DFT results

initially bare ZrN(100), after adsorbing 4.8 H per nm², 0.84 nm² cell by r2SCAN+rVV10 (remark: a rebuilt layer, which a real surface needn't reach; from a provisional projection) → ICOHP(H-Zr), mean for added H bonded to 2 Zr -2.02 eV, mean hydrogen–zirconium bond order (ICOBI) for added hydrogen bound to 2 Zr 0.38